First-principles data

W3MoMn8 [P3m1] by r²SCAN+rVV10 -> density of states within about 0.4 eV of the Fermi energy 1.200 states/eV per atom
TiCr2 [Fd-3m] by r²SCAN+SOC -> density of states within about 0.4 eV of the Fermi energy 0.587 states/eV per atom
Nb6RuIn [Pm-3] by rVV10 -> density of states within about 0.4 eV of the Fermi energy 0.811 states/eV per atom
Mg4YAu5 [P4/mmm] by r2SCAN -> density of states within about 0.4 eV of the Fermi energy 0.346 states/eV per atom
C15 TiCo2, Nb_Ti defect, 1 in 8 by PBEsol -> density of states within about 0.4 eV of the Fermi energy 1.405 states/eV per atom
ordered MgIn0.5Ga0.5 [P4/mmm], V_Ga^× defect, 32-atom cell by GAM -> density of states within about 0.4 eV of the Fermi energy 0.405 states/eV per atom
ordered TiMnRhGa0.5Al0.5 [P-4m2], Al_Ga^× defect, 32-atom cell by r²SCAN+rVV10 (remark: doubtful: the cells may be in different spin or electronic states, so their differences needn't come from the stated change) -> density of states within about 0.4 eV of the Fermi energy 0.541 states/eV per atom, spin polarisation near the Fermi level -60.36 %, total spin magnetic moment of the cell 8.257 μB, largest local spin magnetic moment μ_spin 1.666 μB
La2YAg [C2/m] by PBEsol -> density of states within about 0.4 eV of the Fermi energy 1.185 states/eV per atom